According to r²SCAN+rVV10, one H2O molecule in TiSi2O6 (amorphous) (remark: not checked against measurements; a learned potential made the glass) has a solution energy at the lowest site (from the free gas, negative if bound, median over 5 cells) of -1.13 eV and a solution energy at the lowest site with zero-point energy (from the free gas, negative if bound, median over 5 cells) of -1.00 eV.